Calculated properties

low-cristobalite SiO$_2$(101) with 4.9 F per nm², ligand transfer F* + Sn(CH3)4 → CH3* + SnF(CH3)3, which hands CH3 to a top Si atom (originally bonded to 3 O and 1 F), lateral cell area of 1.63 nm² by ωB97M-V//r²SCAN+rVV10 with a CCSD(T) cluster correction (remark: not checked against measurements) -> adsorption energy before reaction (negative if bound) -0.42 eV, energy of reaction between the separated reactants and the separated products 0.37 eV, energy of the adsorbed product state with respect to the separated reactants -0.21 eV, desorption energy of the product molecule 0.58 eV
Ge(111), with one H on each top Ge atom, etch step (*Ge)GeBr3 + Br2(g) → *GeBr + GeBr4(g) (Br2 breaking the last Ge-Ge back bond; once the site has reacted with 2 HBr), 1.25 nm² cell by r²SCAN+rVV10 (remark: not checked against measurements) -> adsorption energy before reaction (negative if bound) -0.48 eV, energy of reaction between the separated reactants and the separated products -1.84 eV